Crystal & Space group & Case & Theory & DOS near E$_{F}$ (about ±0.4 eV) [states/eV per atom] \\
\hline
V$_{2}$Mo$_{7}$ & P-3m1 & neutral vanadium-site vacancy, 36-atom supercell & DFT-PBEsol & 0.674 \\